crystal & system & theory & remark & result \\
\hline
clean (110) surface of tungsten & tetrakis(dimethylamido)hafnium adsorbed on a full inhibitor layer of benzenethiol (bound by PhSH → C6H5S* + ½ H2; 2.0 per nm²), less one molecule per cell,, 1.48 nm² periodic slab model & transition-state theory on r2SCAN+rVV10 & not checked against measurements; with estimated vibrations & Arrhenius activation energy of molecular desorption (250 °C) 2.41 eV; log10 of the prefactor of molecular desorption in s⁻¹ (250 °C) 23.7; log10 of the rate constant of molecular desorption in s⁻¹ (150 °C) -5.1; log10 of the rate constant of molecular desorption in s⁻¹ (250 °C) 0.5; log10 of the rate constant of molecular desorption in s⁻¹ (350 °C) 4.2 \\
amorphous HfO2 with 6.7 OH per nm² & HfCl4 adsorbed on a full inhibitor layer of butylamine (bound by BuNH2 + OH* → C4H10N* + H2O; 4.2 per nm²), 1.19 nm² cell & transition-state theory on ωB97M-V//r2SCAN+rVV10 & not checked against measurements; it binds more strongly between the inhibitors; one patch of a glass that a learned potential made; rates may be too high at low temperature; with estimated vibrations & Arrhenius activation energy of molecular desorption (250 °C) 0.97 eV; log10 of the rate constant of molecular desorption in s⁻¹ (150 °C) 6.6; log10 of the rate constant of molecular desorption in s⁻¹ (250 °C) 8.9; log10 of the rate constant of molecular desorption in s⁻¹ (350 °C) 10.3 \\
TiN(100) (clean surface) & bis(ethylcyclopentadienyl)ruthenium adsorbed on a full inhibitor layer of pentanenitrile (bound by BuCN → C5H8N* + ½ H2; 2.8 per nm²), less one molecule per cell,, 1.78 nm² periodic slab model & transition-state theory on optB88-vdW//r2SCAN+rVV10 & not checked against measurements; its electronic state is in doubt; with estimated vibrations & Arrhenius activation energy of molecular desorption (250 °C) 1.50 eV; log10 of the rate constant of molecular desorption in s⁻¹ (150 °C) 0.4; log10 of the rate constant of molecular desorption in s⁻¹ (250 °C) 3.8; log10 of the rate constant of molecular desorption in s⁻¹ (350 °C) 6.1 \\
bare C54 TiSi$_{2}$(001) surface & MoCl5 adsorbed on a full inhibitor layer of bis(dimethylamino)dimethylsilane (bound by SiMe2(NMe2)2 → SiC4H12N* + C2H6N*; 1.3 per nm²), 1.57 nm² periodic slab model & transition-state theory on optB88-vdW//r2SCAN+rVV10 & not checked against measurements; the inhibitors move aside, over an unknown barrier; the slab has a lower form; with estimated vibrations & Arrhenius activation energy of molecular desorption (400 °C) 5.40 eV; log10 of the rate constant of molecular desorption in s⁻¹ (250 °C) -32.7; log10 of the rate constant of molecular desorption in s⁻¹ (400 °C) -21.1; log10 of the rate constant of molecular desorption in s⁻¹ (550 °C) -13.7 \\
bare cubic-phase TaN(100) with a distortion & MoCl5 adsorbed on a full inhibitor layer of 3-hexyne (bound by hexyne → C6H9* + ½ H2; 3.2 per nm²), less one molecule per cell,, 1.54 nm² periodic slab model & transition-state theory on optB88-vdW//r2SCAN+rVV10 & not checked against measurements; its electronic state is in doubt; the ideal slab's distortion is peculiar to this cell; with estimated vibrations & Arrhenius activation energy of molecular desorption (400 °C) 5.82 eV; log10 of the rate constant of molecular desorption in s⁻¹ (250 °C) -36.5; log10 of the rate constant of molecular desorption in s⁻¹ (400 °C) -24.0; log10 of the rate constant of molecular desorption in s⁻¹ (550 °C) -16.0 \\
non-crystalline SiO$_{2}$ with 4.1 surface OH groups per square nanometer & bis(1-dimethylamino-2-propoxo)nickel adsorbed on a full inhibitor layer of (dimethylamino)trimethylsilane (bound by SiMe3(NMe2) + H* → SiC3H9* + C2H7N; 2.8 per nm²), less one molecule per cell,, 1.45 nm² periodic slab model & transition-state theory on r2SCAN+rVV10 & not checked against measurements; one patch of a glass that a learned potential made; the slab has a lower form; with estimated vibrations & Arrhenius activation energy of molecular desorption (250 °C) 0.82 eV; log10 of the prefactor of molecular desorption in s⁻¹ (250 °C) 19.0; log10 of the rate constant of molecular desorption in s⁻¹ (150 °C) 9.2; log10 of the rate constant of molecular desorption in s⁻¹ (250 °C) 11.1; log10 of the rate constant of molecular desorption in s⁻¹ (350 °C) 12.3 \\
bare Cu(111) & HfCl4 adsorbed on a full inhibitor layer of FC6H4NH2 (bound by FC6H4NH2 → C6H5NF* + ½ H2; 5.4 per nm²), 1.48 nm² cell & transition-state theory on r2SCAN+rVV10 & not checked against measurements; with estimated vibrations & Arrhenius activation energy of molecular desorption (250 °C) 0.41 eV; log10 of the prefactor of molecular desorption in s⁻¹ (250 °C) 16.8; log10 of the rate constant of molecular desorption in s⁻¹ (150 °C) 12.0; log10 of the rate constant of molecular desorption in s⁻¹ (250 °C) 12.9 \\
OH-terminated disordered RuO$_{2}$ layer on Ru(0001) at 3.8 OH/nm², modelling native ruthenium oxide & H2O adsorbed on a full inhibitor layer of (dimethylamino)trimethylsilane (bound by SiMe3(NMe2) + H* → SiC3H9* + C2H7N; 2.5 per nm²), 1.57 nm² periodic slab model & transition-state theory on optB88-vdW//r2SCAN+rVV10 & r2SCAN+rVV10 missed its lab check on layers' densities and losses; its electronic state is in doubt; one patch of a glass that a learned potential made & Arrhenius activation energy of molecular desorption (250 °C) 0.70 eV; log10 of the rate constant of molecular desorption in s⁻¹ (150 °C) 8.9; log10 of the rate constant of molecular desorption in s⁻¹ (250 °C) 10.5; log10 of the rate constant of molecular desorption in s⁻¹ (350 °C) 11.5; log10 of the rate constant of molecular desorption in s⁻¹ (450 °C) 12.3 \\
clean (0001) surface of ruthenium & HfCl4 adsorbed on a full inhibitor layer of (dimethylamino)dimethyl(octyl)silane (bound by SiMe2(nOct)(NMe2) → SiC12H28N* + ½ H2; 1.9 per nm²), 1.57 nm² periodic slab model & transition-state theory on optB88-vdW//r2SCAN+rVV10 & not checked against measurements; it binds more strongly between the inhibitors; the inhibitors move aside, over an unknown barrier; with estimated vibrations & Arrhenius activation energy of molecular desorption (250 °C) 0.81 eV; log10 of the rate constant of molecular desorption in s⁻¹ (150 °C) 6.8; log10 of the rate constant of molecular desorption in s⁻¹ (250 °C) 8.7; log10 of the rate constant of molecular desorption in s⁻¹ (350 °C) 9.9 \\
molybdenum (110) surface with an ordered (2×1) oxygen adlayer in three-fold hollows at half-monolayer coverage & MoCl5 adsorbed on a full inhibitor layer of (dimethylamino)trimethylsilane (bound by SiMe3(NMe2) → SiC3H9* + C2H6N*; 1.1 per nm²), less one molecule per cell,, 1.82 nm² periodic slab model & transition-state theory on r2SCAN+rVV10 & not checked against measurements; with estimated vibrations & Arrhenius activation energy of molecular desorption (400 °C) 2.86 eV; log10 of the prefactor of molecular desorption in s⁻¹ (400 °C) 17.7; log10 of the rate constant of molecular desorption in s⁻¹ (250 °C) -9.9; log10 of the rate constant of molecular desorption in s⁻¹ (400 °C) -3.7; log10 of the rate constant of molecular desorption in s⁻¹ (550 °C) 0.2 \\
pristine Si–Co–Si trilayer-terminated CoSi$_{2}$(111) & MoO2Cl2 adsorbed on a full inhibitor layer of butanethiol (bound by BuSH → C4H9S* + H*; 3.6 per nm²), less one molecule per cell,, 1.10 nm² periodic slab model & transition-state theory on r2SCAN+rVV10 & not checked against measurements; with estimated vibrations & Arrhenius activation energy of molecular desorption (400 °C) 2.36 eV; log10 of the prefactor of molecular desorption in s⁻¹ (400 °C) 19.3; log10 of the rate constant of molecular desorption in s⁻¹ (250 °C) -3.5; log10 of the rate constant of molecular desorption in s⁻¹ (400 °C) 1.6; log10 of the rate constant of molecular desorption in s⁻¹ (550 °C) 4.8 \\
Mo native oxide, modeled as a-MoO$_{3}$ with 4.1 OH/nm² & (2,4-dimethylpentadienyl)(ethylcyclopentadienyl)ruthenium adsorbed, 1.46 nm² periodic slab model & transition-state theory on r2SCAN+rVV10 & not checked against measurements; an electron probably moves on adsorption; its electronic state is in doubt; one patch of a glass that a learned potential made; the adsorbed molecule is an ion & Arrhenius activation energy of molecular desorption (250 °C) 1.60 eV; log10 of the prefactor of molecular desorption in s⁻¹ (250 °C) 17.5; log10 of the rate constant of molecular desorption in s⁻¹ (150 °C) -1.6; log10 of the rate constant of molecular desorption in s⁻¹ (250 °C) 2.1; log10 of the rate constant of molecular desorption in s⁻¹ (350 °C) 4.5; log10 of the rate constant of molecular desorption in s⁻¹ (450 °C) 6.3 \\